DFT results

Calculations on a dilute Sn solute in 3R-CaSi2 (R-3m) with DFT-r2SCAN (remark: it replaces Si; with a chemical potential of -0.07 eV for the replaced atom) yield an E$_{sol}$ relative to the pure solute element of 0.21 eV.
Calculations on Cu as a dilute alloying solute in Pd$_{3}$Si (Pnma) with DFT-r2SCAN (remark: it replaces Si; with a chemical potential of -2.33 eV for the replaced atom) yield an E$_{sol}$ relative to the pure solute element of 0.16 eV.
With DFT-r2SCAN, we obtain for P as a dilute alloying solute in A15 GeV$_{3}$ (remark: it replaces Ge; with a chemical potential of -1.46 eV for the replaced atom) an E$_{sol}$ relative to the pure solute element of -2.78 eV.
Calculations on Sb as a dilute alloying solute in theta-tantalum(III) nitride (P-6m2) with DFT-r2SCAN (remark: it replaces Ta; with a chemical potential of -1.59 eV for the replaced atom) yield an E$_{sol}$ relative to the pure solute element of 4.52 eV.
Calculations on Hf as a dilute alloying solute in FePd$_{2}$Se$_{2}$ (Ibam) with DFT-r2SCAN (remark: it replaces Pd; with a chemical potential of -0.15 eV for the replaced atom) yield an E$_{sol}$ relative to the pure solute element of -2.31 eV.
Calculations on Co as a dilute alloying solute in Chevrel-phase Mo$_{3}$S$_{4}$ with DFT-r2SCAN (remark: it replaces Mo; with a chemical potential of 0.0 eV for the replaced atom) yield an E$_{sol}$ relative to the pure solute element of 0.72 eV.
Calculations on a dilute Al solute in ζ-Mn2N (Pbcn) with DFT-r2SCAN (remark: it replaces Mn; with a chemical potential of -0.04 eV for the replaced atom) yield an E$_{sol}$ relative to the pure solute element of 0.01 eV.
Calculations on As as a dilute alloying solute in Co$_{7}$NiSi$_{16}$ (Fm-3m) with DFT-r2SCAN (remark: it replaces Si; with a chemical potential of -0.25 eV for the replaced atom) yield an E$_{sol}$ relative to the pure solute element of 0.54 eV.
With DFT-r2SCAN, we obtain for Cu as a dilute alloying solute in CoGaZr (P-62m) (remark: it replaces Co; with a chemical potential of -0.14 eV for the replaced atom) an E$_{sol}$ relative to the pure solute element of -0.22 eV.
Calculations on a dilute Al solute in V3Te4 (C2/m) with DFT-r2SCAN (remark: it replaces V; with a chemical potential of -0.92 eV for the replaced atom) yield an E$_{sol}$ relative to the pure solute element of -0.54 eV.
Calculations on Mn as a dilute alloying solute in RhTbZn (Pnma) with DFT-r2SCAN (remark: it replaces Zn; with a chemical potential of -0.47 eV for the replaced atom) yield an E$_{sol}$ relative to the pure solute element of -0.01 eV.
Calculations on a dilute Fe solute in Sr2RhO4 (I4/mmm) with DFT-r2SCAN (remark: it replaces Rh; with a chemical potential of -1.28 eV for the replaced atom) yield an E$_{sol}$ relative to the pure solute element of -3.60 eV.